DFT results

According to DFT-r2SCAN, TaRhAl2 (P4/mmm) (remark: doubtful) has an average band velocity magnitude at E_F of 5.497 10⁵ m/s.
At the DFT-HSE06 level, RuCuZn2 (R-3m) shows an average band velocity magnitude at E_F of 6.976 10⁵ m/s.
According to DFT-PBEsol, Cs1 Pr1 S2 (R3̄m, No. 166) has an average band velocity magnitude at E_F of 0.463 10⁵ m/s, a spin polarization ratio near the Fermi energy of 100 % and a largest local spin magnetic moment μ_spin of 1.983 Bohr magnetons.
According to r2SCAN-L, Ba2 Ca1 Sr1 (F4̄3m, No. 216) (remark: doubtful) has an average band velocity magnitude at E_F of 1.946 10⁵ m/s.
According to DFT-PBEsol, Ba1 Mg1 Pd1 Sr1 (R3m, No. 160) (remark: doubtful) has an average band velocity magnitude at E_F of 3.196 10⁵ m/s.
According to MGGAC, Pd2AsTe (P-6m2) (remark: doubtful) has an average band velocity magnitude at E_F of 5.769 10⁵ m/s.
At the DFT-HSE06 level, Au2 Ga1 Zr1 (Fm3̄m, No. 225) shows an average band velocity magnitude at E_F of 9.041 10⁵ m/s.
At the DFT-PBEsol level, KPrTe2 (R-3m) shows an average band velocity magnitude at E_F of 0.456 10⁵ m/s, a spin polarization ratio near the Fermi energy of 100 % and a largest local spin magnetic moment μ_spin of 2.082 Bohr magnetons.
According to DFT-HSE06, Ba2 Pd1 Sr1 (Immm, No. 71) (remark: doubtful) has an average band velocity magnitude at E_F of 3.330 10⁵ m/s.
At the OFR2 level, Ga1 Mg3 (P6̄m2, No. 187) (remark: doubtful) shows an average band velocity magnitude at E_F of 9.290 10⁵ m/s.
According to HISS+SOC, Au1 Ca2 Ga1 (P4/mmm, No. 123) (remark: doubtful) has an average band velocity magnitude at E_F of 6.968 10⁵ m/s.
According to r2SCAN+SOC, Au2 Bi1 Sn1 (P6̄m2, No. 187) (remark: doubtful) has an average band velocity magnitude at E_F of 8.123 10⁵ m/s.
At the WC level, Mg1 Nb1 Pt2 (P4/mmm, No. 123) (remark: doubtful) shows an average band velocity magnitude at E_F of 5.877 10⁵ m/s.
At the LDA+SOC level, InSn2 (I4/mmm) (remark: doubtful) shows an average band velocity magnitude at E_F of 10.22 10⁵ m/s.
According to DFT-PBEsol, Ag1 Ir1 La2 (R3̄m, No. 166) has an average band velocity magnitude at E_F of 4.146 10⁵ m/s, a G_VRH of 21.12 GPa, a Young's modulus E in the Hill approximation of 56.25 GPa, a c11 of 91.07 GPa, a c12 of 40.96 GPa and a c13 of 45.04 GPa.
At the vdW-DF-cx level, Ag1 Hf1 Zr2 (P4/mmm, No. 123) (remark: doubtful) shows an average band velocity magnitude at E_F of 2.542 10⁵ m/s.